[r²SCAN on HSE06 geometries] zinc blende gallium arsenide in F-43m, cubic, defect pair of an arsenic-on-gallium antisite defect and a substitutional oxygen impurity at the arsenic site (As_Ga–O_As), charge 0, spin 1/2, about C3v symmetry, nucleus: O with 3 Ga at 1.98 Å, part of the defect, 3.11 Å from the atom with the most spin (remark: this charge is never the stable one; the cell is far too small for this state; in a test radical the isotropic part was over 25% off the all-electron value): Fermi contact hyperfine coupling a_iso of ¹⁷O = -160 MHz, ¹⁷O anisotropic HFCC A_aniso (A∥ = A_iso + 2A_aniso) = -1.68 MHz